Within r2SCAN, Zr4VSe8 (space group C2/m, #12) is found to have a V–Se nearest-neighbor distance of 2.62 Å and a Zr–Se nearest-neighbor distance of 2.67 Å.
La3Ir2Ga9 (space group Immm, #71) was studied in r2SCAN, where its unscreened Drude plasma frequency ħω_p equals 2.64 eV, its minimum Drude plasma frequency over polarization directions equals 2.10 eV, its energy of the lowest plasmon mode equals 14.13 eV, its solar absorptivity of the opaque material equals 42 %, its luminous transmittance T_lum for a 10 nm thin film equals 20 % and its energy width ΔE of the hyperbolic window equals 0.00 eV.
Within r2SCAN, ScCrRu4Ga2 (space group P4/mmm, #123) is found to have a C11 of 354 GPa, a C12 of 151 GPa, a C13 of 165 GPa, a C33 of 316 GPa, a C44 of 101 GPa and a C66 of 86.0 GPa.
Within r2SCAN, Ni2MnTe3 (space group C2/m, #12) is found to have an electronic DOS at the Fermi energy of 0.66 per eV per atom.
Within r2SCAN+rVV10, Ba4Bi2As (space group C2/m, #12) is found to have an atomic volume of 40.6 A^3/atom.
Cs2CdZn3F12 (space group R-3m) was studied in r2SCAN, where its Vzz(Zn) equals -0.60 ×10²¹ V/m², its asymmetry parameter of the electric field gradient at Zn equals 0.09, its Zn quadrupolar coupling constant CQ (absolute value) equals 1.77 MHz and its highest zero-field quadrupole resonance frequency of the Zn nuclei equals 0.529 MHz.
Within r2SCAN+U, CaNi4O6 (space group Cmcm) is found to have a shear modulus of 63.8 GPa, a Young's modulus of 170 GPa, a Poisson ratio of 0.33, a crystallographic density Dx of 5.69 g/cc, a bulk modulus B of 170 GPa and a universal elastic anisotropy (AU) of 0.80.
Pd8CuGa2 (space group Immm, #71) was studied in r2SCAN, where its maximum ρλ over the transport axes equals 15.0 ×10⁻¹⁶ Ω m².